With HSE06, we obtain for the hydrogen–hydrogen complex (H(i)–H(i)) in 2H-WS2 (2H polytype, at the measured lattice, charge 0, C2h symmetry) a H–H bond length at the defect of 0.750 Å.
Calculations on the hydrogen–hydrogen complex (H(i)–H(i)) in 2H-WSe2 (P63/mmc) (2H polytype, at the measured lattice, charge 0, Ci but nearly C2h symmetry) with r2SCAN yield a H–H bond length at the defect of 0.747 Å and a total magnetic moment (spin contribution) of 0 μB.
Calculations on the hydrogen–hydrogen complex (H(i)–H(i)) in monoclinic Ga2O3 (q = 0, point group Cs) with PBEsol at r2SCAN's lattice (remark: the structure may be metastable in r2SCAN) yield a H–H bond length at the defect of 0.764 Å.
Calculations on the hydrogen–hydrogen complex (H(i)–H(i)) in alpha-quartz SiO2 (C2 geometry, q = 0) with r2SCAN yield a H–H bond length at the defect of 0.732 Å and a total magnetic moment (spin contribution) of 0 μB.
With HSE06 at r2SCAN's lattice, we obtain for the hydrogen–hydrogen complex (H(i)–H(i)) in GaAs (charge 0, Cs but nearly D2d symmetry) a d(H–H) at the defect (64-site cell, 1 k-point) of 0.754 Å.
With HSE06 at r2SCAN's lattice, we obtain for the hydrogen–hydrogen complex (H(i)–H(i)) in GaN (defect charge 0, point group C3v) a H–H bond length at the defect of 0.732 Å.
With HSE06, we obtain for the hydrogen–hydrogen complex (H(i)–H(i)) in hexagonal BN (at the measured lattice, charge 0, nearly C2h symmetry) a H–H bond length at the defect of 0.735 Å.
With RPBE at r2SCAN's lattice, we obtain for the hydrogen–hydrogen complex (H(i)–H(i)) in sapphire (Al2O3) (defect charge 0, local symmetry Ci) a H–H bond length at the defect of 0.720 Å.
Calculations on the hydrogen–hydrogen complex (H(i)–H(i)) in 2H-MoS2 (2H polytype, at the measured lattice, charge 0, Ci symmetry) with RPBE yield a H–H bond length at the defect of 0.756 Å.
With PBEsol at r2SCAN's lattice, we obtain for the hydrogen–hydrogen complex (H(i)–H(i)) in ZnO (defect charge 0, point group C3v) a H–H bond length at the defect of 0.771 Å.
With PBEsol at r2SCAN's lattice, we obtain for the hydrogen–hydrogen complex (H(i)–H(i)) in MgO (defect charge 0, point group C3v) (remark: the structure may be metastable in r2SCAN; the structure changed as it relaxed) a d(H–H) at the defect (78-site cell, 1 k-point) of 0.884 Å.
Calculations on the hydrogen–hydrogen complex (H(i)–H(i)) in Ge (defect charge 0, Cs point symmetry, lattice constants taken from experiment) with r2SCAN (remark: the cell may be too small) yield a d(H–H) at the defect (64-site cell, 1 k-point) of 0.754 Å and a total magnetic moment (spin contribution) of 0 μB.